Task: estimate the LAK on r2SCAN geometries result for an O atom (bonded to 3 In and 1 Ga; to 2 In and 1 Ga without the defect; 3.78 Å from the defect) at interstitial H (charge -1; as a hydroxyl; nearest metals In at 2.6 Å, In at 2.6 Å, In at 2.7 Å, Ga at 2.8 Å and In at 2.8 Å) in amorphous In-Ga-Zn oxide (In:Ga:Zn = 2:2:1) (remark: such values missed their lab check; a learned potential made the glass; it may ionize in a larger cell; metals trap two of the electrons, and in HSE06 such forms are almost never as stable as charge +1; the sign means little, as η is near 1).
Answer: quadrupole coupling C_Q of ¹⁷O -3.74 MHz

Task: estimate the HSE06 on r2SCAN geometries result for an O atom (neighbours Ga at 1.83 Å (which has 4 O), In at 2.15 Å (3 O), In at 2.21 Å (6 O); 3.85 Å from the defect) at an O vacancy holding one H (charge -1; as H on metal; the missing O was bonded to 1 Ga and 3 Zn; nearest metals Zn at 2.0 Å, Ga at 2.0 Å, In at 2.1 Å, Zn at 2.8 Å and Ga at 2.9 Å) in amorphous InGaZnO4 (cooled at 3 K/ps) (remark: such values missed their lab check; a learned potential made the glass; metals trap two of the electrons, and in HSE06 such forms are almost never as stable as charge +1).
Answer: quadrupole coupling C_Q of ¹⁷O 6.47 MHz and field-gradient asymmetry η 0.48

Task: estimate the HSE06 on r2SCAN geometries result for an O atom (bonded to 1 Ga and 2 Zn; 2.84 Å from the defect) at interstitial H (charge +1; as a hydroxyl; nearest metals Zn at 2.4 Å, Zn at 2.5 Å, In at 2.6 Å, Ga at 2.6 Å and In at 2.7 Å) in amorphous indium gallium zinc oxide with an atomic ratio of In:Ga:Zn = 1:3:2 (remark: such values missed their lab check; a learned potential made the glass).
Answer: quadrupole coupling C_Q of ¹⁷O 4.17 MHz